First-principles data

Compound & Symmetry & Case & Method & Remark & Formation energy [eV] \\
\hline
CrAu₃ & No. 139 & neutral V_{Cr}, in the gold-rich limit, using a cell of 32 atoms & r²SCAN+rVV10 & doubtful: it includes the strain energy of another functional's geometry & 0.65 \\
Cd₃Zn₄O₇ & No. 160 & neutral Zn_{Cd} (site 1 of 3), 42 atoms per supercell, pure elements as reference & r²SCAN+rVV10 & doubtful: it includes the strain energy of another functional's geometry & -1.03 \\
VCrPd6 & P4/mmm & neutral C interstitial, 32-atom cell, from the pure elements & HSE06 & doubtful: it includes the strain energy of another functional's geometry & 1.64 \\
YZr2Cu9 & R-3m & neutral Cu vacancy (site 2 of 3), 36-atom cell, from the pure elements & AM05 & doubtful: it includes the strain energy of another functional's geometry & 1.45 \\
CdZn₂Se₃ & No. 119 & neutral Zn_{Cd}, 30 atoms per supercell, pure elements as reference & HSE06 & - & -0.21 \\
TaRu₃IrCo₃ & No. 115 & neutral V_{Ir}, 32 atoms per supercell, pure elements as reference & PET-OMat-S (machine-learned potential) & - & 2.36 \\
Mg₅Pt₄Zn₄ & No. 2 & neutral V_{Pt}, 26 atoms per supercell, pure elements as reference & PBEsol & - & 1.69 \\
Pt₄Pd₄Bi & No. 139 & neutral Hᵢ, 27 atoms per supercell, pure elements as reference & HSE06 & doubtful: it includes the strain energy of another functional's geometry & 0.03 \\